{"compound": "GdMnFeSi₂", "space_group": "I4̄m2", "method": "HSE06", "electronic density of states near the Fermi level (within about 0.4 eV) [states/eV per atom]": 0.275, "spin polarization ratio near the Fermi energy [%]": -28.08, "maximum atom-resolved spin moment [μB]": 7.036}
{"compound": "Ti₅In", "space_group": "P6̄2m", "method": "HSE06", "electronic density of states near the Fermi level (within about 0.2 eV) [states/eV per atom]": 0.559, "Voigt–Reuss–Hill shear modulus [GPa]": 67.01, "modulus of elasticity (Hill average) [GPa]": 170.5, "elastic constant C11 [GPa]": 213.8, "elastic constant C12 [GPa]": 89.07, "elastic constant C13 [GPa]": 68.08}
{"compound": "K₂AgIrH₆", "space_group": "P3̄m1", "method": "LDA+SOC", "mean atomic volume [Å^3/atom]": 14.0}
{"compound": "Mg₂In₂O₅", "space_group": "R3m", "method": "optB86b-vdW", "calculated bandgap energy [eV]": 1.51}
{"compound": "beta1-Cu₃Al", "space_group": "Fm3̄m", "system": "uniaxial strain ∥ [001]: +2%", "method": "LDA", "mean atomic volume [Å^3/atom]": 11.7}
{"compound": "LiY₂AuO₂Te₂", "space_group": "P4̄m2", "method": "r2SCAN", "mean atomic volume [Å^3/atom]": 19.8}
{"compound": "Sr₂Si₃Al", "space_group": "P6̄m2", "method": "HSE06", "mean atomic volume [Å^3/atom]": 23.7}
{"compound": "Pd₂AuSn", "space_group": "Fm3̄m", "method": "PBEsol", "mean atomic volume [Å^3/atom]": 16.5}